First-principles data

ScAgSn (space group P-62m), free holes by r2SCAN + SOC (remark: The undoped crystal's own electrons and holes change the coefficient by 10 μV/K or more up to 10²¹ per cm³ at 300 K, up to 10²¹ at 600 K and up to 10²¹ at 900 K, and the second set's often at heavier doping and lower temperature too. Those values, of which some even have their sign reversed, hang on the overlap, and on giving electrons and holes the same relaxation time. r2SCAN can close a real gap. HSE06 gives these bands no gap) → S at carrier concentration 1e+18 cm⁻³ and T = 300 K -10 uV/K, S at carrier concentration 1e+19 cm⁻³ and T = 300 K -10 uV/K, S at carrier concentration 1e+20 cm⁻³ and T = 300 K -11 uV/K, S at carrier concentration 1e+21 cm⁻³ and T = 300 K 14 uV/K
Sb2Se3 (space group R-3c), free holes by HSE06 + SOC → S at carrier concentration 1e+18 cm⁻³ and T = 300 K 332 uV/K, S at carrier concentration 1e+19 cm⁻³ and T = 300 K 155 uV/K, S at carrier concentration 1e+20 cm⁻³ and T = 300 K 40 uV/K
BiGa2OF7 (space group Imm2), free holes by HSE06 + SOC → S at carrier concentration 1e+18 cm⁻³ and T = 300 K 734 uV/K, S at carrier concentration 1e+19 cm⁻³ and T = 300 K 536 uV/K, S at carrier concentration 1e+20 cm⁻³ and T = 300 K 337 uV/K, S at carrier concentration 1e+21 cm⁻³ and T = 300 K 143 uV/K
Cd2Si2As3P (space group C2), free holes by r2SCAN + SOC → S at carrier concentration 1e+18 cm⁻³ and T = 300 K 367 uV/K, S at carrier concentration 1e+19 cm⁻³ and T = 300 K 196 uV/K, S at carrier concentration 1e+20 cm⁻³ and T = 300 K 107 uV/K, S at carrier concentration 1e+21 cm⁻³ and T = 300 K 67 uV/K